formula, symmetry, case, theory, remark, substitution energy [eV]
Zr3GaN2, P6_3/mmc, "arsenic substitutional on nitrogen, 1/12 substitution", HSE06 hybrid DFT, -, 3.61
Fe6Co5Pt, P-3m1, "Ni substituting for Fe (next to 8 Co and 6 Fe), 1 in 18", r2SCAN meta-GGA, -, 0.54
MgZn2Al2, I4/mmm, "silver substitutional on zinc, 1/10 substitution", DFT-LDA, doubtful: it includes the strain energy of another functional's geometry, -0.15
TiFe4Zn, F-43m, "Mg substituting for Zn, 1 in 4", DFT (PBEsol), doubtful, 0.19
gurimite (Ba3V2O8), -, "rubidium substitutional on barium (6-fold site), 1/6 substitution", r2SCAN+rVV10, -, 5.68
SrLaRh2N2, P-4m2, "oxygen substitutional on nitrogen, 1/8 substitution", MACE-MPA-0 (machine-learned potential), -, -2.54
Pt9CuZn2, P4/mmm, "lithium substitutional on zinc, 1/8 substitution", DFT (PBEsol), -, -0.28
SrAu2Ag2, I4/mmm, "indium substitutional on silver, 1/10 substitution", rev-vdW-DF2, doubtful: it includes the strain energy of another functional's geometry, -0.40
YZrBi, I4/mmm, "tin substitutional on bismuth, 1/10 substitution", r2SCAN meta-GGA, -, 0.00
Sr2CuO2Cl2, I4/mmm, "sulfur substitutional on chlorine, 1/10 substitution", r2SCAN meta-GGA, -, 2.40
PbCdSe2, C2/m, "lithium substitutional on lead (site 1 of 2), 1/12 substitution", DFT (PBEsol), -, -0.67
CuSn2As3, Cc, "Si substituting for As (site 2 of 3), 1 in 18", DFT-LDA, doubtful: it includes the strain energy of another functional's geometry, 0.52
perovskite SrSnO3, Pnma, "barium substitutional on strontium, 1/8 substitution", HSE06 hybrid DFT, doubtful: the cell isn't fully relaxed, 0.34
Ti2RhN, R-3m, "carbon substitutional on nitrogen, 1/7 substitution", r2SCAN+SOC, doubtful: it includes the strain energy of another functional's geometry, 1.71
L12 TiPd3, Pm-3m, "gallium substitutional on titanium, 1/8 substitution", OFR2, doubtful: it includes the strain energy of another functional's geometry, 0.26
Cu2InGaTe4, I-42m, "Si substituting for Ga, 1 in 4", PET-MAD-S 1.6 (machine-learned potential), -, 1.48